Q: What does PET-OMat-S (machine-learned potential) give for a neutral vacancy on the niobium sublattice (next to 3 C and 3 N) in Nb3CN2 (P-6m2) (24-atom cell, μ_i = μ_i(pure element))?
A: The ΔE_f is 5.04 eV.

Q: What does PBE+D3 give for a neutral germanium-on-magnesium antisite defect in MgZnSiGeO6 (R3) (40-atom cell, μ_i = μ_i(pure element)) (remark: doubtful: it includes the strain energy of another functional's geometry)?
A: The ΔE_f is 5.25 eV.

Q: What does PBEsol+D3(BJ) give for a neutral vacancy on the oxygen sublattice (site 1 of 6) in SnSiGeO6 (P1) (27-atom cell, μ_i = μ_i(pure element)) (remark: doubtful: it includes the strain energy of another functional's geometry)?
A: The ΔE_f is 3.66 eV.

Task: estimate the DFT (PBE) result for a neutral Si vacancy (site 2 of 2) in GeSi5N8 (I-4) (28-atom cell, from the pure elements) (remark: doubtful: it includes the strain energy of another functional's geometry).
Answer: ΔE_f 9.83 eV

Q: What does DFT (PBEsol) give for a neutral boron-on-phosphorus antisite defect (next to 4 B) in AlB2P3 (P3m1) (24-atom cell, μ_i = μ_i(pure element))?
A: The ΔE_f is 2.69 eV.

Q: What does rev-vdW-DF2 give for a neutral vacancy on the platinum sublattice in HfPtS4 (C2/m) (36-atom cell, μ_i = μ_i(pure element)) (remark: doubtful: it includes the strain energy of another functional's geometry)?
A: The ΔE_f is 3.95 eV.

Task: estimate the WC result for a neutral sulfur self-interstitial in CdHgS2 (P3m1) (36-atom cell, μ_i = μ_i(pure element)).
Answer: ΔE_f 1.12 eV

Task: estimate the DFT (PBEsol) result for a neutral phosphorus-on-arsenic antisite defect in In2Al2P3As (Pm) (32-atom cell, μ_i = μ_i(pure element)).
Answer: ΔE_f -0.24 eV